When a neutral magnesium vacancy (V_Mg) (site 2 of 2) in rhombohedral Mg2HfSnO6 (space group R3) (40-atom host supercell) is calculated with GGA-PBEsol, the calculated max. energy gap near EF is 3.686 eV and the calculated occupied-unoccupied gap is 0.114 eV.
When tetragonal Hf3Si2 (space group P4/mbm) is calculated with HSE12s, the D(E) averaged from about 0.4 eV below to about 0.4 eV above EF is 0.529 states/eV per atom.
We ran GGA-PBEsol on the tetragonal Y5PdTe4 (110) surface (space group I4/m) (slab thickness = 13.4 Å) and found that its surface energy per unit area is 0.64 J/m2.
We ran MS-PBEl on ilmenite-type ZnGeO3 (space group R-3) and found that its calculated max. energy gap near EF is 2.793 eV and its calculated occupied-unoccupied gap is 2.793 eV.
We ran LAK on the cubic SnO2 (001) surface (space group Fd-3m) (slab thickness = 6.7 Å) and found that its IP is 6.52 eV. In experiments on SnO2 (P42/mnm), the ionisation energy is 7.9 eV (valence band maximum relative to vacuum).
When V substituting for Cr in LaCr2P2 (space group I4/mmm) (1 in 10) is calculated with PBEsol+DMFT, the largest long-lived d-shell local moment in the paramagnetic state is 1.048 μ_B and the maximum instantaneous local moment of a d shell is 2.208 μ_B.
We ran OFR2 on TiCu2Ni3 (space group Imm2) and found that its volume is 11.7 Å³/atom.
When cubic PtInGa (space group F-43m) is calculated with WC (remark: doubtful), the D(E) averaged from about 0.4 eV below to about 0.4 eV above EF is 0.373 states/eV per atom.
When monoclinic Hf2PtSe4Te2 (space group Cm) is calculated with LDA, the volume is 23.9 Å³/atom.
When a neutral chlorine vacancy (V_Cl) in rhombohedral MgAgCl3 (space group R-3) (40-atom host supercell) is calculated with r2SCAN+D4, the total spin magnetic moment of the cell is 1 μ_B and the largest local spin magnetic moment μ_spin is 0.146 μ_B.
When substitutional nickel on the iron site (Ni_Fe) in tetragonal MnFe2Co9 (space group P4/mmm) (25% Ni doping) is calculated with r²SCAN, the D(E) averaged from about 0.4 eV below to about 0.4 eV above EF is 0.715 states/eV per atom, the spin polarization around the Fermi energy is -62.87 %, the total spin magnetic moment of the cell is 48.98 μ_B and the largest local spin magnetic moment μ_spin is 3.622 μ_B.
When monoclinic Hf5Zr2N2 (space group C2/m) is calculated with r²SCAN, the D(E) averaged from about 0.4 eV below to about 0.4 eV above EF is 0.805 states/eV per atom.